DFT results

Calculations on GaInAs2 (space group R-3m) with LDA+SOC yield a density of electronic states g(E) within roughly 0.2 eV on either side of the Fermi level of 0.522 states/eV per atom and a mean magnitude of the group velocity on the Fermi surface of 7.911 10⁵ m/s.
With r2SCAN meta-GGA, we obtain for Hf3MoCN3 (space group Pm-3m) a density of electronic states g(E) within roughly 0.2 eV on either side of the Fermi level of 0.253 states/eV per atom, a spin polarisation near the Fermi level of -20.11 % and a largest single-site spin moment (m_max) of 1.353 μ_B.
Calculations on Cu₂SiTe₃ (space group No. 44) with DFT (PBEsol) yield a density of electronic states g(E) within roughly 0.2 eV on either side of the Fermi level of 0.143 states/eV per atom.
Calculations on Mn₂N (space group No. 194) (at a pressure of 6 GPa) with TM yield a density of electronic states g(E) within roughly 0.2 eV on either side of the Fermi level of 0.877 states/eV per atom.
With optB86b-vdW, we obtain for ordered Ba₂Zn₀.₅Cd₀.₅ (space group No. 65) ((001)-plane biaxial strain: -4.5%) a density of electronic states g(E) within roughly 0.2 eV on either side of the Fermi level of 1.064 states/eV per atom.
With DFT-LDA, we obtain for Mo₄PdSi₅ (space group No. 123) a density of electronic states g(E) within roughly 0.2 eV on either side of the Fermi level of 0.784 states/eV per atom.
With BLYP, we obtain for YZrNi₄Al₂ (space group No. 187) (lattice fixed to that of ScZrNi₄Al₂) a density of electronic states g(E) within roughly 0.2 eV on either side of the Fermi level of 0.720 states/eV per atom.
With HSE06 hybrid DFT, we obtain for Ti₄IrCu₃ (space group No. 99) a density of electronic states g(E) within roughly 0.2 eV on either side of the Fermi level of 0.493 states/eV per atom.
With r2SCAN meta-GGA, we obtain for La₃SbAs₂ (space group No. 71) a density of electronic states g(E) within roughly 0.2 eV on either side of the Fermi level of 0.054 states/eV per atom.
Calculations on Ca₂Cu₃Si (space group No. 166) with HISS yield a density of electronic states g(E) within roughly 0.2 eV on either side of the Fermi level of 0.351 states/eV per atom.
Calculations on BaZnGe (space group No. 194) ((0001)-plane biaxial strain: +1.6%) with r2SCAN+SOC yield a density of electronic states g(E) within roughly 0.2 eV on either side of the Fermi level of 0.147 states/eV per atom.
Calculations on V8Au (space group I4/mmm) (+2% biaxial strain in the (001) plane, other dimensions held) with HSE06 hybrid DFT yield a density of electronic states g(E) within roughly 0.2 eV on either side of the Fermi level of 0.710 states/eV per atom, an E_strain of 14.73 meV/atom and an average in-plane stress (σ_xx + σ_yy)/2 (tensile > 0) of 8.303 GPa.
With DFT (PBEsol), we obtain for CaLaRuNi (space group No. 38) a density of electronic states g(E) within roughly 0.2 eV on either side of the Fermi level of 1.074 states/eV per atom and a mean magnitude of the group velocity on the Fermi surface of 2.096 10⁵ m/s.
With OFR2, we obtain for Nb₄Mo (space group No. 87) ((001)-plane biaxial strain: +1%) a density of electronic states g(E) within roughly 0.2 eV on either side of the Fermi level of 1.107 states/eV per atom, an E_strain of 2.190 meV/atom and an average in-plane stress (σ_xx + σ_yy)/2 (tensile > 0) of 2.644 GPa.
Calculations on Ni₃In (space group No. 194) (under uniaxial strain of -0.8% in the [11̄00] direction) with rev-vdW-DF2 yield a density of electronic states g(E) within roughly 0.2 eV on either side of the Fermi level of 1.120 states/eV per atom, a spin polarisation near the Fermi level of -40.04 % and a largest single-site spin moment (m_max) of 0.187 μ_B.
Calculations on ordered TiCuSiAs₀.₅P₀.₅ (space group No. 99) with r2SCAN meta-GGA yield a density of electronic states g(E) within roughly 0.2 eV on either side of the Fermi level of 0.261 states/eV per atom.
With SCAN, we obtain for SnSbTe₃ (space group No. 11) (lattice fixed to that of GeSbTe₃) (remark: doubtful) a density of electronic states g(E) within roughly 0.2 eV on either side of the Fermi level of 0.416 states/eV per atom.
With optB88-vdW, we obtain for ZrTaSn (space group No. 129) a density of electronic states g(E) within roughly 0.2 eV on either side of the Fermi level of 0.532 states/eV per atom.
With PBEsol+D3(BJ), we obtain for Si₇C (space group No. 115) a density of electronic states g(E) within roughly 0.2 eV on either side of the Fermi level of 0.050 states/eV per atom.
With DFT (PBEsol), we obtain for InGa₂Zn (space group No. 166) a density of electronic states g(E) within roughly 0.2 eV on either side of the Fermi level of 0.360 states/eV per atom, a mean magnitude of the group velocity on the Fermi surface of 13.32 10⁵ m/s, a polycrystalline shear modulus in the Voigt-Reuss-Hill approximation of 13.41 GPa, an E_VRH of 37.25 GPa, an elastic tensor component C11 of 67.07 GPa and an elastic tensor component C12 of 44.11 GPa.
Calculations on SrMg₂InAl (space group No. 107) with optB88-vdW yield a density of electronic states g(E) within roughly 0.2 eV on either side of the Fermi level of 0.528 states/eV per atom.
Calculations on TaRu₂ (space group No. 187) with vdW-DF3-opt2 yield a density of electronic states g(E) within roughly 0.2 eV on either side of the Fermi level of 1.063 states/eV per atom.
Calculations on TiGaSi (space group Cmcm) (at 3 GPa) with r2SCAN meta-GGA yield a density of electronic states g(E) within roughly 0.2 eV on either side of the Fermi level of 0.475 states/eV per atom.
With r2SCAN+SOC, we obtain for PdAuAgSn₂ (space group No. 156) a density of electronic states g(E) within roughly 0.2 eV on either side of the Fermi level of 0.305 states/eV per atom.